We ran WC on Pd5PtSc4Zr2 (C2/m) (remark: doubtful: it includes the strain energy of another functional's geometry) and found that its ΔEf is -0.9 eV/atom.
When Al2As2Ca (R-3m) (fixed CaIn2As2 cell) is calculated with r2SCAN0, the calculated smallest valence-to-conduction band gap at the same k-point is 1.395 eV.
When Au3Ir (Pm-3m) is calculated with r2SCAN meta-GGA (remark: doubtful), the density of electronic states g(E) within roughly 0.2 eV on either side of the Fermi level is 0.817 states/eV per atom.
When Au3GaSr2 (Pmm2) is calculated with r2SCAN meta-GGA, the min. optical phonon freq. at Γ (imag. as negative) is 48.64 cm⁻¹.
When AgCuGeS3SeSr (P1) is calculated with GGA-PBEsol (remark: doubtful), the average ε∞ is 9.086 and the long-wavelength index of refraction (isotropic average) is 3.014.
When Bi4Ge2HgZn (I-4) is calculated with PBEsol+D3(BJ) (remark: doubtful: it includes the strain energy of another functional's geometry), the ΔEf is 0.3 eV/atom.
We ran r2SCAN meta-GGA on LiS2Y (P3m1) (remark: doubtful) and found that its me* is 0.89 m_e.
We ran r2SCAN meta-GGA on Ba3Bi4Cs4Sr (I-42m) and found that its ΔEf is -0.9 eV/atom.
When BrCl5Cs2Pb2 (Cm) is calculated with HSE06 hybrid DFT, the ΔEf is -1.6 eV/atom.
When ruthenium(III) oxide (C2/c) (fixed Nb2O3 cell) is calculated with SCAN, the density of electronic states g(E) within roughly 0.2 eV on either side of the Fermi level is 0.507 states/eV per atom.
When Pd3Cu (I4/mmm) is calculated with r2SCAN meta-GGA, the density of electronic states g(E) within roughly 0.2 eV on either side of the Fermi level is 1.274 states/eV per atom and the Fermi-surface average of vF is 2.566 10⁵ m/s.
When Ba2CuZn (R3m) is calculated with GGA-PBEsol (remark: without LO-TO splitting), the top zone-centre optical mode is 150 cm⁻¹.